PBEsol gives CsScS2 (cesium scandium sulfide) in R3m, no. 160 a formation energy per atom of -1.76 eV/atom.